formula & space group & functional & theoretical Eg [eV] \\
\hline
Cs₃F₆Y & R-3c & hybrid DFT (HSE06) & 8.16 \\
SbTe₃Tl₃ & R3m & r2SCAN+rVV10 & 0.59 \\
F₆In₂Zr & P-3m1 & DFT (PBE) & 2.32 \\
FO₂Ru & C2/c & hybrid DFT (HSE06) & 0.58 \\